When ScMo2Fe9 in R-3m is calculated with r²SCAN, the average volume per atom is 13.2 Å³/atom. When Ni2AuTe3 in P-3m1, trigonal is calculated with r²SCAN, the average volume per atom is 21.5 Å³/atom. We ran r2SCAN+U+rVV10 on Tl2AgCuBr5 in Cmc2_1, orthorhombic and found that its average volume per atom is 27.6 Å³/atom. When Mg3Cu5 in Cmmm is calculated with r²SCAN, the average volume per atom is 14.0 Å³/atom. When VCoNi2 in P4/mmm is calculated with r²SCAN, the average volume per atom is 10.9 Å³/atom. When CaYIO6 in P-31c, trigonal is calculated with r²SCAN, the average volume per atom is 14.0 Å³/atom. When LiCdF4 in P-1, triclinic is calculated with r²SCAN, the average volume per atom is 11.9 Å³/atom. We ran r2SCAN+rVV10 on Sn3Se3S in Cmcm, orthorhombic and found that its average volume per atom is 26.5 Å³/atom.